rhombohedral PdMgSrBa [R3m, no. 160], (11-20) surface plane, 11.4 Å slab / r2SCAN / near-Fermi-level density of states (DOS, window half-width ≈ 0.2 eV): 0.657 states/eV per atom
tetragonal AlCuIrRu [P4mm, no. 99], (110) surface plane, 6.1 Å slab / vdW-DF3-opt1 / near-Fermi-level density of states (DOS, window half-width ≈ 0.2 eV): 1.052 states/eV per atom
SrTl3 [Pm-3m] / r2SCAN / near-Fermi-level density of states (DOS, window half-width ≈ 0.2 eV): 0.592 states/eV per atom / Fermi velocity averaged over the Fermi surface: 8.705 10⁵ m/s
orthorhombic MoTa [Pmmm, no. 47] / BEEF-vdW / near-Fermi-level density of states (DOS, window half-width ≈ 0.2 eV): 0.641 states/eV per atom
monoclinic Ni₅Ge [C2/m, no. 12], (100) surface plane, 14.7 Å slab / PBEsol / near-Fermi-level density of states (DOS, window half-width ≈ 0.2 eV): 1.322 states/eV per atom / near-EF spin polarization: -38.29 % / largest atomic spin magnetic moment: 0.324 Bohr magnetons
hexagonal InNi₂CoSb [P-6m2, no. 187], (11-20) surface plane, 4.1 Å slab / r²SCAN+rVV10 / near-Fermi-level density of states (DOS, window half-width ≈ 0.2 eV): 1.008 states/eV per atom
Mo2C [P-31m] / vdW-DF-cx / near-Fermi-level density of states (DOS, window half-width ≈ 0.2 eV): 0.655 states/eV per atom
trigonal Pt₂ScLaGe₂ [P-3m1, no. 164], (10-10) surface plane, 15.1 Å slab / BEEF-vdW / near-Fermi-level density of states (DOS, window half-width ≈ 0.2 eV): 0.568 states/eV per atom
trigonal ordered Hf₀.₂₅Zr₀.₅Ti₀.₂₅N [P3m1, no. 156], (11-20) surface plane, 6.2 Å slab / MS1 / near-Fermi-level density of states (DOS, window half-width ≈ 0.2 eV): 0.536 states/eV per atom
AgAl [P4/mmm] / OFR2 / near-Fermi-level density of states (DOS, window half-width ≈ 0.2 eV): 0.343 states/eV per atom
CoAgCu [C2/m] / r2SCAN / near-Fermi-level density of states (DOS, window half-width ≈ 0.2 eV): 0.520 states/eV per atom / near-EF spin polarization: -52.95 % / largest atomic spin magnetic moment: 1.953 Bohr magnetons
hexagonal Zn₃PdY₃Ge₂ [P-62m, no. 189], (10-10) surface plane, 17.8 Å slab / v2-sregTM / near-Fermi-level density of states (DOS, window half-width ≈ 0.2 eV): 0.448 states/eV per atom
trigonal SnInPt₄Ba₂ [P-3m1, no. 164], (10-10) surface plane, 4.0 Å slab / HSE06 / near-Fermi-level density of states (DOS, window half-width ≈ 0.2 eV): 0.464 states/eV per atom
L10 RhV, (110) surface plane, 3.8 Å slab / HSE06 / near-Fermi-level density of states (DOS, window half-width ≈ 0.2 eV): 0.884 states/eV per atom
Ta5Ru [C2/m], (100) surface, 19.4 Å film / LDA / near-Fermi-level density of states (DOS, window half-width ≈ 0.2 eV): 0.848 states/eV per atom
V4AuCuC2 [P-6m2], (11-20) surface, 5.8 Å film / HSE06 / near-Fermi-level density of states (DOS, window half-width ≈ 0.2 eV): 0.503 states/eV per atom
orthorhombic CuAuLa₂ [Pmn2₁, no. 31] / LDA / near-Fermi-level density of states (DOS, window half-width ≈ 0.2 eV): 0.684 states/eV per atom
tetragonal AgAuMn [I4mm, no. 107], (110) surface plane, 11.7 Å slab / PBEsol / near-Fermi-level density of states (DOS, window half-width ≈ 0.2 eV): 0.448 states/eV per atom / largest atomic spin magnetic moment: 4.098 Bohr magnetons
hexagonal GaPt₂Ti [P6₃/mmc, no. 194], (10-10) surface plane, 3.6 Å slab / r2SCAN / near-Fermi-level density of states (DOS, window half-width ≈ 0.2 eV): 1.039 states/eV per atom
pyrite-type PdSe₂, (001) surface plane, 12.5 Å slab / LDA (remark: doubtful) / near-Fermi-level density of states (DOS, window half-width ≈ 0.2 eV): 0.488 states/eV per atom
TiWN2 [P3m1] / optB88-vdW / near-Fermi-level density of states (DOS, window half-width ≈ 0.2 eV): 0.623 states/eV per atom
monoclinic Cu₃Co₃Ta₂ [Cm, no. 8], (010) surface plane, 5.4 Å slab / r2SCAN / near-Fermi-level density of states (DOS, window half-width ≈ 0.2 eV): 1.065 states/eV per atom
AuCu3-type Sn₃Yb, (111) surface plane, 8.0 Å slab / BEEF-vdW / near-Fermi-level density of states (DOS, window half-width ≈ 0.2 eV): 0.567 states/eV per atom
tetragonal SnVTi₂ [P4/mmm, no. 123], (110) surface plane, 11.7 Å slab / r2SCAN / near-Fermi-level density of states (DOS, window half-width ≈ 0.2 eV): 1.025 states/eV per atom
CuAl8, (100) film, about 8 Å thick ({110} on the underlying cubic axes), with Ga for the outermost Al / LDA (remark: doubtful) / near-Fermi-level density of states (DOS, window half-width ≈ 0.2 eV): 0.356 states/eV per atom
monoclinic Mo₃Ta₂S₁₀ [Cm, no. 8], two-dimensional (2D) nanosheet, 2 layers thick / HISS / near-Fermi-level density of states (DOS, window half-width ≈ 0.2 eV): 0.213 states/eV per atom
BaAg2Ge2 [I4/mmm], (100) surface, 4.6 Å film / r2SCAN / near-Fermi-level density of states (DOS, window half-width ≈ 0.2 eV): 0.668 states/eV per atom
trigonal WTaN₂ [P3m1, no. 156] / HSE06 / near-Fermi-level density of states (DOS, window half-width ≈ 0.2 eV): 0.449 states/eV per atom
Pd4Au4Bi, (100) film, about 9 Å thick (on the ordered crystal's own axes), with Cu for the outermost Au / HISS / near-Fermi-level density of states (DOS, window half-width ≈ 0.2 eV): 0.382 states/eV per atom
Mg2Y2Cu [Ibam] / PBEsol / near-Fermi-level density of states (DOS, window half-width ≈ 0.2 eV): 0.798 states/eV per atom / VRH shear modulus G: 21.41 GPa / E_VRH: 56.13 GPa / Poisson's ratio (Hill): 0.311 / longitudinal wave speed cL in a polycrystal: 4.347 km/s / aggregate shear-wave velocity VS: 2.277 km/s
hexagonal Pd₂La₂SiAs [P-6m2, no. 187], (11-20) surface plane, 8.6 Å slab / PBEsol / near-Fermi-level density of states (DOS, window half-width ≈ 0.2 eV): 0.721 states/eV per atom
rhombohedral Co₃Fe [R-3m, no. 166], (11-20) surface plane, 7.4 Å slab / HISS / near-Fermi-level density of states (DOS, window half-width ≈ 0.2 eV): 0.160 states/eV per atom / near-EF spin polarization: 54.53 % / largest atomic spin magnetic moment: 3.370 Bohr magnetons